Simulation summary

Crystal & Symmetry & Case & Functional & Remark & Result & observed \\
\hline
monoclinic CaCl$_{4}$Mg & C2/m & +1% [010] uniaxial strain & r²SCAN0 & - & computed lowest direct bandgap 7.575 eV & - \\
tetragonal Ba$_{2}$FeNbO$_{6}$ & P4/mmm & - & HSE03 & not the ground state & net magnetic moment μ 0.5 μ_B/atom & - \\
tetragonal CsInS$_{2}$ & I4/mcm & - & DFT-PBEsol & - & softest optical mode frequency at q = 0 (negative if unstable) 46.75 cm-1; average high-frequency dielectric constant 4.883; n$_{∞}$ (orientational average) 2.210; birefringence Δn (n$_{e}$ − n$_{o}$) 0.292 & - \\
NiPd2Zn & P4/mmm & - & DFT (r2SCAN) & doubtful & net magnetic moment μ 0.2 μ_B/atom & - \\
tetragonal MoTaW & I4mm & - & DFT-PBEsol & - & in-plane ρλ product 8.858 10⁻¹⁶ Ω m²; ρλ figure of merit for c-axis transport 10.59 10⁻¹⁶ Ω m² & - \\
full-Heusler Co$_{2}$GeMn & - & - & PET-OMat-S (machine-learned potential) & - & bulk modulus B$_{0}$ 201 GPa & - \\
tetragonal NbO$_{6}$Sr$_{2}$Ti & P4/mmm & shear strain of +1.5% between the [110] and [001] directions & DFT-PBE & - & DOS within ~0.2 eV of E$_{F}$ 0.194 states/eV per atom & - \\
rhombohedral In$_{2}$NP & R3m & +1% (0001) biaxial strain & PET-OMAD-S (machine-learned potential) & - & volume per atom 20 Å^3/atom & - \\
Al & - & - & DFT-PBEsol & - & C$_{44}$ 39.24 GPa; VRH Poisson's ratio 0.316; longitudinal acoustic velocity (polycrystalline average) 6.850 km s⁻¹; shear sound speed (polycrystalline) 3.556 km s⁻¹; Debye temperature from elastic wave velocities 467.9 K & C44 28.21 GPa (single crystal, 293 K, adiabatic), Poisson's ratio 0.33 (fcc), longitudinal speed of sound 6.4 km/s (isotropic material), transverse speed of sound 3.1 km/s (torsion wave in bar), Debye temperature 394 K (moderate-temperature value) \\
rhombohedral LiNO3 (lithium nitrate) & R-3c & ε_[11-20] = +2.25%, uniaxial & DFT-PBEsol & - & lattice constant a 4.694 Å; unit-cell parameter c 14.84 Å; density ρ 2.393 g/cm³; average nearest-neighbour interatomic distance 1.432 Å; shortest center-to-vertex distance in the O coordination polyhedron 1.261 Å; longest O–neighbour distance in the first coordination sphere 1.261 Å & unstrained LiNO3 (R-3c): density 2.36 g/cm³; unstrained LiNO3 (calcite type (NaNO3 structure), hexagonal cell, R-3c): a = 4.692, c = 15.206 Å (293 K) \\
TaNbC2 & P4/mmm & - & DFT (r2SCAN) & - & Debye temperature from elastic wave velocities 641.4 K & - \\
monoclinic AsNb$_{4}$P$_{3}$ & C2 & +1.2% [010] uniaxial strain & DFT-PBE & - & strain-induced change in total energy 1.339 meV/atom; σ$_{uniaxial}$ (tensile > 0) 2.191 GPa & - \\